{"compound": "GaSb", "space_group": "F-43m", "system": "interstitial F at the Ga core of the 90° Shockley partial, Burgers vector 1/6⟨112⟩, line along ⟨110⟩, glide plane (111), core structure: glide set, with the double-period reconstruction, one defect per 17.3 Å of line", "method": "r2SCAN meta-GGA", "nearest-neighbor distance of F at the dislocation core, charge state 0 [angstrom]": 1.91, "Löwdin charge on F at the dislocation core in charge state 0 [e]": -0.46, "distance r from the core center, most stable site, charge state 0 [angstrom]": 1.8, "excess Voronoi cell volume in the defect-free core at its preferred segregation site (charge state 0) [%]": -1.3}